Calculated properties

InGaZnO4 in the amorphous state, Zn atom (bonded to 4 O; 3.89 Å from the defect) at an O vacancy holding two H (charge 0; as two H on metals; the missing O was bonded to 2 Ga and 1 Zn; nearest metals Ga at 1.7 Å, Ga at 1.9 Å, Zn at 2.0 Å, Zn at 3.8 Å and In at 3.9 Å)
functional: r2SCAN
remark: not checked against measurements; a learned potential made the glass; with the core hole its sign may differ
initial-state Zn 1s binding energy relative to the average for zinc in the defect-free film: -0.14 eV
initial-state Zn 1s core-level shift (CLS) from the same atom's binding energy in the pristine structure: -0.01 eV

amorphous In-Ga-Zn oxide (In:Ga:Zn = 1:3:2), Zn atom (bonded to 5 O; 2.86 Å from the defect) at interstitial H (charge +1; as a hydroxyl; nearest metals Ga at 2.4 Å, Zn at 2.6 Å, In at 2.6 Å, Ga at 2.7 Å and Zn at 2.9 Å)
functional: r2SCAN
remark: not checked against measurements; a learned potential made the glass; without the cell's charged background, about 0.2 eV higher per unit of positive charge; with the core hole its sign may differ
initial-state Zn 1s binding energy relative to the average for zinc in the defect-free film: -0.02 eV
initial-state Zn 1s core-level shift (CLS) from the same atom's binding energy in the pristine structure: 0.04 eV

amorphous Ga-Zn-O with Ga:Zn = 1:2, Zn atom (bonded to 4 O; 2.51 Å from the defect) at interstitial H (charge -1; as a hydroxyl; nearest metals Zn at 2.4 Å, Ga at 2.5 Å, Zn at 2.5 Å, Zn at 2.5 Å and Ga at 3.0 Å)
functional: r2SCAN
remark: not checked against measurements; a learned potential made the glass; metals trap two of the electrons, and in HSE06 such forms are almost never as stable as charge +1; without the cell's charged background, about 0.2 eV higher per unit of positive charge; with the core hole its sign may differ
initial-state Zn 1s binding energy relative to the average for zinc in the defect-free film: 0.05 eV
initial-state Zn 1s core-level shift (CLS) from the same atom's binding energy in the pristine structure: -0.16 eV

amorphous InGaZnO_x (In/Ga/Zn molar ratio 1/3/6), Zn atom (bonded to 4 O; to 5 O without the defect; 1.87 Å from the defect) at an O vacancy (charge 0; the missing O was bonded to 4 Zn; nearest metals Zn at 1.6 Å, Zn at 1.7 Å, Zn at 1.8 Å, Zn at 1.9 Å and Zn at 2.7 Å)
functional: r2SCAN
remark: not checked against measurements; a learned potential made the glass; with the core hole its sign may differ
initial-state Zn 1s binding energy relative to the average for zinc in the defect-free film: 0.70 eV
initial-state Zn 1s core-level shift (CLS) from the same atom's binding energy in the pristine structure: 0.77 eV

amorphous In-Ga-Zn oxide (In:Ga:Zn = 1:4:1), Zn atom (bonded to 4 O; 3.35 Å from the defect) at interstitial H (charge -1; as a hydroxyl; nearest metals Ga at 2.4 Å, In at 2.4 Å, Ga at 2.6 Å, Ga at 2.7 Å and Ga at 3.3 Å)
functional: r2SCAN
remark: not checked against measurements; a learned potential made the glass; metals trap two of the electrons, and in HSE06 such forms are almost never as stable as charge +1; includes a lasting rearrangement of the glass; without the cell's charged background, about 0.2 eV higher per unit of positive charge; with the core hole its sign may differ
initial-state Zn 1s binding energy relative to the average for zinc in the defect-free film: -0.23 eV
initial-state Zn 1s core-level shift (CLS) from the same atom's binding energy in the pristine structure: 0.09 eV

amorphous InGaZnO_x (In/Ga/Zn molar ratio 4/1/1), Zn atom (with a share of the trapped electrons; neighbours O at 1.93, 1.94 and 2.15 Å; nearest metal In at 2.64 Å; 1.76 Å from the defect) at an O vacancy holding one H (charge -1; as H on metal; the missing O was bonded to 2 In, 1 Ga and 1 Zn; nearest metals Zn at 1.8 Å, In at 1.8 Å, Zn at 2.5 Å, In at 2.7 Å and In at 3.5 Å)
functional: r2SCAN
remark: not checked against measurements; a learned potential made the glass; it may ionize in a larger cell; metals trap two of the electrons, and in HSE06 such forms are almost never as stable as charge +1; without the cell's charged background, about 0.2 eV higher per unit of positive charge; with the core hole its sign may differ
initial-state Zn 1s binding energy relative to the average for zinc in the defect-free film: 0.55 eV
initial-state Zn 1s core-level shift (CLS) from the same atom's binding energy in the pristine structure: 0.20 eV

amorphous In-Zn oxide (In:Zn = 1:1), Zn atom (bonded to 4 O; 2.58 Å from the defect) at an O vacancy holding two H (charge +2; as one H on metal and a hydroxyl; the missing O was bonded to 4 In; nearest metals In at 2.0 Å, In at 2.1 Å, In at 2.4 Å, In at 2.6 Å and In at 3.5 Å)
functional: r2SCAN
remark: not checked against measurements; a learned potential made the glass; without the cell's charged background, about 0.2 eV higher per unit of positive charge; with the core hole its sign may differ
initial-state Zn 1s binding energy relative to the average for zinc in the defect-free film: -0.34 eV
initial-state Zn 1s core-level shift (CLS) from the same atom's binding energy in the pristine structure: 0.18 eV

amorphous InGaZnO_x (In/Ga/Zn molar ratio 1/1/4), Zn atom (bonded to 4 O; 3.88 Å from the defect) at interstitial H (charge -1; as a hydroxyl; nearest metals In at 2.4 Å, Zn at 2.5 Å, In at 2.6 Å, Zn at 2.6 Å and Ga at 3.5 Å)
functional: r2SCAN
remark: not checked against measurements; a learned potential made the glass; it may ionize in a larger cell; metals trap two of the electrons, and in HSE06 such forms are almost never as stable as charge +1; without the cell's charged background, about 0.2 eV higher per unit of positive charge; with the core hole its sign may differ
initial-state Zn 1s binding energy relative to the average for zinc in the defect-free film: -0.38 eV
initial-state Zn 1s core-level shift (CLS) from the same atom's binding energy in the pristine structure: -0.22 eV

amorphous Ga-Zn-O with Ga:Zn = 1:1, Zn atom (with a share of the trapped electrons; neighbours O at 1.99, 2.02 and 2.29 Å; nearest metal Ga at 2.51 Å; 1.57 Å from the defect) at an O vacancy (charge 0; the missing O was bonded to 2 Ga and 1 Zn; nearest metals Zn at 1.6 Å, Ga at 1.6 Å, Ga at 2.7 Å, Zn at 3.7 Å and Ga at 3.7 Å)
functional: r2SCAN
remark: not checked against measurements; a learned potential made the glass; with the core hole its sign may differ
initial-state Zn 1s binding energy relative to the average for zinc in the defect-free film: 0.51 eV
initial-state Zn 1s core-level shift (CLS) from the same atom's binding energy in the pristine structure: 0.70 eV

amorphous In-Zn-O with In:Zn = 1:5, Zn atom (bonded to 4 O; 3.66 Å from the defect) at an O vacancy (charge 0; the missing O was bonded to 1 In and 4 Zn; nearest metals Zn at 1.7 Å, Zn at 1.7 Å, In at 2.3 Å, Zn at 2.3 Å and Zn at 2.4 Å)
functional: r2SCAN
remark: not checked against measurements; a learned potential made the glass; it may ionize in a larger cell; with the core hole its sign may differ
initial-state Zn 1s binding energy relative to the average for zinc in the defect-free film: 0.10 eV
initial-state Zn 1s core-level shift (CLS) from the same atom's binding energy in the pristine structure: 0.02 eV

amorphous In-Ga-Zn oxide (In:Ga:Zn = 1:2:1), Zn atom (bonded to 4 O; 3.69 Å from the defect) at an O vacancy holding one H (charge -1; as H on metal; the missing O was bonded to 1 In, 1 Ga and 1 Zn; nearest metals In at 2.0 Å, Zn at 2.1 Å, Ga at 2.6 Å, Ga at 3.2 Å and Zn at 3.5 Å)
functional: r2SCAN
remark: not checked against measurements; a learned potential made the glass; metals trap two of the electrons, and in HSE06 such forms are almost never as stable as charge +1; includes a lasting rearrangement of the glass; without the cell's charged background, about 0.2 eV higher per unit of positive charge; with the core hole its sign may differ
initial-state Zn 1s binding energy relative to the average for zinc in the defect-free film: 0.13 eV
initial-state Zn 1s core-level shift (CLS) from the same atom's binding energy in the pristine structure: -0.22 eV

amorphous InGaZnO_x (In/Ga/Zn molar ratio 5/1/6), Zn atom (bonded to 4 O; 3.14 Å from the defect) at an O vacancy holding two H (charge 0; as two H on metals; the missing O was bonded to 2 In and 1 Ga; nearest metals Ga at 1.8 Å, In at 2.1 Å, Zn at 3.0 Å, In at 3.2 Å and Zn at 3.4 Å)
functional: r2SCAN
remark: not checked against measurements; a learned potential made the glass; includes a lasting rearrangement of the glass; with the core hole its sign may differ
initial-state Zn 1s binding energy relative to the average for zinc in the defect-free film: 0.28 eV
initial-state Zn 1s core-level shift (CLS) from the same atom's binding energy in the pristine structure: -0.07 eV

amorphous In-Zn-O with In:Zn = 1:3, Zn atom (bonded to 4 O; 3.36 Å from the defect) at an O vacancy holding two H (charge 0; as two H on metals; the missing O was bonded to 1 In and 3 Zn; nearest metals Zn at 1.9 Å, Zn at 2.1 Å, Zn at 2.2 Å, In at 2.3 Å and Zn at 3.0 Å)
functional: r2SCAN
remark: not checked against measurements; a learned potential made the glass; with the core hole its sign may differ
initial-state Zn 1s binding energy relative to the average for zinc in the defect-free film: -0.05 eV
initial-state Zn 1s core-level shift (CLS) from the same atom's binding energy in the pristine structure: 0.06 eV

amorphous InGaZnO_x (In/Ga/Zn molar ratio 4/2/3), Zn atom (bonded to 4 O; 3.67 Å from the defect) at an O vacancy holding two H (charge +2; as one H on metal and a hydroxyl; the missing O was bonded to 3 In; nearest metals In at 2.0 Å, In at 2.2 Å, In at 2.2 Å, Ga at 3.0 Å and Zn at 3.1 Å)
functional: r2SCAN
remark: not checked against measurements; a learned potential made the glass; without the cell's charged background, about 0.2 eV higher per unit of positive charge; with the core hole its sign may differ
initial-state Zn 1s binding energy relative to the average for zinc in the defect-free film: 0.26 eV
initial-state Zn 1s core-level shift (CLS) from the same atom's binding energy in the pristine structure: 0.02 eV

amorphous In-Zn-O with In:Zn = 2:1, Zn atom (bonded to 4 O; 3.87 Å from the defect) at an O vacancy (charge 0; the missing O was bonded to 2 In and 2 Zn; nearest metals In at 1.7 Å, Zn at 2.2 Å, In at 2.4 Å, Zn at 2.6 Å and Zn at 3.3 Å)
functional: r2SCAN
remark: not checked against measurements; a learned potential made the glass; with the core hole its sign may differ
initial-state Zn 1s binding energy relative to the average for zinc in the defect-free film: 0.23 eV
initial-state Zn 1s core-level shift (CLS) from the same atom's binding energy in the pristine structure: -0.08 eV

amorphous InGaZnO_x (In/Ga/Zn molar ratio 2/1/2), Zn atom (bonded to 3 O and 1 H; to 4 O without the defect; 1.66 Å from the defect) at an O vacancy holding one H (charge -1; as H on metal; the missing O was bonded to 1 In, 1 Ga and 1 Zn; nearest metals Ga at 1.8 Å, Zn at 2.0 Å, In at 2.5 Å, Zn at 3.0 Å and Zn at 3.3 Å)
functional: r2SCAN
remark: not checked against measurements; a learned potential made the glass; it may ionize in a larger cell; metals trap two of the electrons, and in HSE06 such forms are almost never as stable as charge +1; includes a lasting rearrangement of the glass; without the cell's charged background, about 0.2 eV higher per unit of positive charge; with the core hole its sign may differ
initial-state Zn 1s binding energy relative to the average for zinc in the defect-free film: 0.96 eV
initial-state Zn 1s core-level shift (CLS) from the same atom's binding energy in the pristine structure: 1.00 eV

amorphous In-Ga-Zn oxide (In:Ga:Zn = 3:1:2), Zn atom (bonded to 3 O; to 4 O without the defect; 1.70 Å from the defect) at an O vacancy (charge 0; the missing O was bonded to 2 In and 2 Zn; nearest metals Zn at 1.7 Å, In at 2.0 Å, Zn at 2.3 Å, In at 2.5 Å and In at 3.2 Å)
functional: r2SCAN
remark: not checked against measurements; a learned potential made the glass; it may ionize in a larger cell; with the core hole its sign may differ
initial-state Zn 1s binding energy relative to the average for zinc in the defect-free film: 1.01 eV
initial-state Zn 1s core-level shift (CLS) from the same atom's binding energy in the pristine structure: 0.78 eV

amorphous InGaZnO_x (In/Ga/Zn molar ratio 2/1/3), Zn atom (bonded to 4 O; 3.57 Å from the defect) at an O vacancy (charge 0; the missing O was bonded to 1 In, 1 Ga and 2 Zn; nearest metals Ga at 1.7 Å, In at 1.9 Å, Zn at 2.0 Å, Zn at 2.6 Å and Ga at 2.8 Å)
functional: r2SCAN
remark: not checked against measurements; a learned potential made the glass; it may ionize in a larger cell; with the core hole its sign may differ
initial-state Zn 1s binding energy relative to the average for zinc in the defect-free film: 0.25 eV
initial-state Zn 1s core-level shift (CLS) from the same atom's binding energy in the pristine structure: 0.22 eV

amorphous Ga-Zn-O with Ga:Zn = 1:5, Zn atom (bonded to 5 O; 3.66 Å from the defect) at interstitial H (charge -1; as H on metal; nearest metals Zn at 1.6 Å, Zn at 1.7 Å, Zn at 2.2 Å, Zn at 2.8 Å and Zn at 3.2 Å)
functional: r2SCAN
remark: not checked against measurements; a learned potential made the glass; usually not the lowest form at this charge; includes a lasting rearrangement of the glass; without the cell's charged background, about 0.2 eV higher per unit of positive charge; with the core hole its sign may differ
initial-state Zn 1s binding energy relative to the average for zinc in the defect-free film: -0.14 eV
initial-state Zn 1s core-level shift (CLS) from the same atom's binding energy in the pristine structure: -0.01 eV

amorphous InGaZnO_x (In/Ga/Zn molar ratio 2/1/1), Zn atom (bonded to 4 O; 3.01 Å from the defect) at interstitial H (charge +1; as a hydroxyl; nearest metals Ga at 2.4 Å, In at 2.5 Å, Zn at 2.6 Å, In at 2.6 Å and Zn at 3.0 Å)
functional: r2SCAN
remark: not checked against measurements; a learned potential made the glass; without the cell's charged background, about 0.2 eV higher per unit of positive charge; with the core hole its sign may differ
initial-state Zn 1s binding energy relative to the average for zinc in the defect-free film: -0.21 eV
initial-state Zn 1s core-level shift (CLS) from the same atom's binding energy in the pristine structure: 0.03 eV

amorphous InGaZnO_x (In/Ga/Zn molar ratio 1/1/2), Zn atom (bonded to 4 O; 3.95 Å from the defect) at an O vacancy holding one H (charge -1; as H on metal; the missing O was bonded to 2 Ga and 1 Zn; nearest metals Ga at 1.6 Å, Zn at 2.0 Å, In at 3.0 Å, Zn at 3.2 Å and Zn at 3.4 Å)
functional: r2SCAN
remark: not checked against measurements; a learned potential made the glass; it may ionize in a larger cell; metals trap two of the electrons, and in HSE06 such forms are almost never as stable as charge +1; includes a lasting rearrangement of the glass; without the cell's charged background, about 0.2 eV higher per unit of positive charge; with the core hole its sign may differ
initial-state Zn 1s binding energy relative to the average for zinc in the defect-free film: -0.30 eV
initial-state Zn 1s core-level shift (CLS) from the same atom's binding energy in the pristine structure: -0.06 eV

amorphous InGaZnO_x (In/Ga/Zn molar ratio 2/2/1), Zn atom (bonded to 4 O; 3.48 Å from the defect) at interstitial H (charge -1; as H on metal; nearest metals In at 1.8 Å, Ga at 1.9 Å, Zn at 3.3 Å, In at 3.4 Å and In at 3.4 Å)
functional: r2SCAN
remark: not checked against measurements; a learned potential made the glass; usually not the lowest form at this charge; includes a lasting rearrangement of the glass; without the cell's charged background, about 0.2 eV higher per unit of positive charge; with the core hole its sign may differ
initial-state Zn 1s binding energy relative to the average for zinc in the defect-free film: -0.55 eV
initial-state Zn 1s core-level shift (CLS) from the same atom's binding energy in the pristine structure: 0.02 eV

amorphous In-Zn-O with In:Zn = 1:2, Zn atom (bonded to 5 O; 2.75 Å from the defect) at interstitial H (charge -1; as H on metal; nearest metals Zn at 1.7 Å, Zn at 1.7 Å, Zn at 1.8 Å, Zn at 2.8 Å and In at 3.2 Å)
functional: r2SCAN
remark: not checked against measurements; a learned potential made the glass; it may ionize in a larger cell; usually not the lowest form at this charge; without the cell's charged background, about 0.2 eV higher per unit of positive charge; with the core hole its sign may differ
initial-state Zn 1s binding energy relative to the average for zinc in the defect-free film: -0.04 eV
initial-state Zn 1s core-level shift (CLS) from the same atom's binding energy in the pristine structure: -0.03 eV

amorphous In-Ga-Zn oxide (In:Ga:Zn = 3:1:1), Zn atom (bonded to 5 O; to 4 O without the defect; 2.97 Å from the defect) at interstitial H (charge -1; as a hydroxyl; nearest metals Ga at 2.4 Å, Zn at 2.7 Å, Ga at 2.8 Å, Zn at 2.8 Å and Zn at 3.0 Å)
functional: r2SCAN
remark: not checked against measurements; a learned potential made the glass; it may ionize in a larger cell; metals trap two of the electrons, and in HSE06 such forms are almost never as stable as charge +1; includes a lasting rearrangement of the glass; without the cell's charged background, about 0.2 eV higher per unit of positive charge; with the core hole its sign may differ
initial-state Zn 1s binding energy relative to the average for zinc in the defect-free film: 0.26 eV
initial-state Zn 1s core-level shift (CLS) from the same atom's binding energy in the pristine structure: 0.09 eV